Simulation summary

| crystal | space group | case | theory | remark | result |
|---|---|---|---|---|---|
| CoNi3Si8 | Pm-3m | +1.5% biaxial strain in the (001) plane, other dimensions held | PBEsol | doubtful | mean density of states in a window of roughly ±0.4 eV centred on E_F 0.189 states/eV per atom; strain energy per atom 6.300 meV atom⁻¹ |
| Ta2NbP3 | P-62m | - | PBE | - | mean density of states in a window of roughly ±0.4 eV centred on E_F 0.217 states/eV per atom |
| HfW3Mo2N6 | C2/m | at 4 GPa | LDA | - | mean density of states in a window of roughly ±0.4 eV centred on E_F 0.354 states/eV per atom |
| Ge2SbGaTe5 | P3m1 | P3m1 order with 40% unlike pairs | rev-vdW-DF2 | - | mean density of states in a window of roughly ±0.4 eV centred on E_F 0.351 states/eV per atom; E − E(P3m1 order, 20% unlike pairs) 2.100 meV atom⁻¹ |
| Pd2As | Cmc21 | -0.75% biaxial strain in the (001) plane | r2SCAN | - | mean density of states in a window of roughly ±0.4 eV centred on E_F 0.352 states/eV per atom; strain energy per atom 0.770 meV atom⁻¹; average in-plane stress (tensile positive) -0.962 GPa |
| RbAg4In6 | P-6m2 | at 4 GPa | WC | - | mean density of states in a window of roughly ±0.4 eV centred on E_F 0.309 states/eV per atom |
| Fe2CO | R-3m | spins ferromagnetic | r2SCAN | - | mean density of states in a window of roughly ±0.4 eV centred on E_F 0.756 states/eV per atom; near-E_F spin polarization -74.62 %; maximum site-projected spin moment 2.121 Bohr magnetons |
| TlSe | I4/mcm | - | TPSS | doubtful | mean density of states in a window of roughly ±0.4 eV centred on E_F 0.239 states/eV per atom |
| Nb7Co6 | R-3m | - | PBEsol | - | mean density of states in a window of roughly ±0.4 eV centred on E_F 1.122 states/eV per atom |
| WVC | Pna21 | - | PBEsol | - | mean density of states in a window of roughly ±0.4 eV centred on E_F 0.522 states/eV per atom |
| In6PAs3Sb2 | Cm | - | PBEsol | - | mean density of states in a window of roughly ±0.4 eV centred on E_F 0.351 states/eV per atom |
| Nb8CN7 | C2/m | +1% uniaxial strain along [100] | optB88-vdW | - | mean density of states in a window of roughly ±0.4 eV centred on E_F 0.285 states/eV per atom |